According to PBEsol on r²SCAN+rVV10 geometries, an M-phase (P21/c) ZrO₂ (001) film with 6 layers of metal ions and vacuum on both sides (2×1 cell, bare, 1 Ce_Zr per 54 Å² cell, dopants in the outermost cation layer) (remark: the same calculation in r2SCAN+rVV10 missed its lab check) has a Ce segregation energy relative to the film centre, negative when favourable of -0.789 eV per Ce.